[r2SCAN + T-matrix] alpha-Al2O3, interstitial Ni, neutral charge state (remark: not checked against measurements): frequency of the lowest phonon-scattering resonance, sharp or broad, determined from scattering phase shifts = 2.2 THz
[PBEsol (partly with r2SCAN force constants) + T-matrix] 4H-SiC (P6_3mc), Mn atom occupying a Si lattice site, 4H polytype, quasi-cubic Si site, q = +1, spin moment 2 μB (remark: not checked against measurements; the defect's scattering is probably a little low; a charged defect's resonance can depend on the cell's size; leaves out scattering by the defect's spin or reorientation; from a small supercell, whose images affect the defect strongly): frequency of the lowest phonon-scattering resonance, sharp or broad, determined from scattering phase shifts = 6.2 THz